Computed values

We ran r²SCAN+rVV10 on monoclinic Pb₂US₄I (C2/m) and found that its electron effective mass is 10.00 m_e.